Computed values

Crystal & Symmetry & Case & Method & Remark & Result \\
\hline
SrLaZn2Si2 & P-3m1 & - & DFT (r2SCAN) & - & ΔHf -0.62 eV atom⁻¹ \\
IrCuAl2 & Cmme & - & DFT (PBEsol) & doubtful & EPC constant λ 0.227; electron mean free path λ (300 K) 50.84 nm \\
Ca4SbTe2Cl & I4/mmm & - & DFT (r2SCAN) & doubtful & electron band mass 0.39 m_e \\
Ga2S2Te & I41md & uniaxially strained by -1.5% along [100] & DFT (r2SCAN) & - & atomic volume 25.8 Å^3/atom \\
Zn2BiS & R-3m & - & hybrid DFT (HSE06) & without LO-TO splitting & highest phonon wavenumber at q = 0 (without LO–TO splitting) 171 1/cm \\
Ni2Fe3 & Immm & - & DFT (r2SCAN) & doubtful: it relaxed to a cell whose proportions differ from the given one's by over 8% & atomic volume 11.4 Å^3/atom \\
SrLaAsS & R3m & [11-20]–[0001] shear strain: +5.4% & vdW-DF-cx & - & strain energy Es 12.17 meV per atom; σ_shear 2.530 GPa \\
CeIrSi3 & I4mm & - & HSE12s & doubtful & net magnetic moment μ 0.20 μB/atom \\
ZrTiAs & I4/mmm & external pressure of 15 GPa & DFT-LDA & - & average DOS within approximately ±0.2 eV of the Fermi level 0.519 states/eV per atom \\
Ti2NiH2 & I4/mmm & - & rev-vdW-DF2 & - & ΔHf -0.43 eV atom⁻¹ \\
Nb2GaSb3 & P-4m2 & - & DFT (PBEsol) & - & lowest ω_opt(Γ) (< 0 if imaginary) 91.77 1/cm \\
ordered CaCdSi0.5Ge0.5 & Imma & - & r2SCAN+D3(BJ)-ATM & - & atomic volume 23.1 Å^3/atom \\